crystal	system	method	remark	infrared intensity I⊥ (per cell, field perpendicular to the surface plane) [km/mol]
α-cristobalite SiO2(101) with 4.9 single silanols per nm²	band of the O-H stretch of weakly hydrogen-bonded OH bonded to Si and Zn (one mode per cell) at the reacting site after the step Zn-O-H* + Hf(NMe2)4 → Zn-O-Hf(NMe2)3* + HNMe2 (earlier: ZnMe2 binds at O-H and loses Me as CH4, then H2O replaces the grafted group's Me with OH, releasing CH4), 1.6 nm² cell	r2SCAN+rVV10	not checked against measurements; the product may have lower forms	2.0
amorphous InGaZnO4 slab bearing 6.9 OH per square nanometer of surface	band of the twist of SiH2 bonded to two O (one mode per cell) at the reacting site after the step O-SiH2(NHtBu)* + H2O → O-SiH2(OH)* + tBuNH2 (earlier: SiH2(NHtBu)2 binds at O-H and loses NHtBu as tBuNH2), computational cell 1.2 nm² in area	GGA-PBEsol	not checked against measurements; one small patch, and a learned potential made the glass; the product may have lower forms	0.2
Si(110) with adsorbed H covering the rest of the surface	band of the Si-H stretch of SiH bonded to Ge and two Si (2 modes per cell) at the reacting site after the step Si2H6(g) → Si2H5* + H* (at two bonded surface atoms (bare Si and bare Ge)), computational cell 1.3 nm² in area	GGA-PBEsol	not checked against measurements; the product may have lower forms	7.3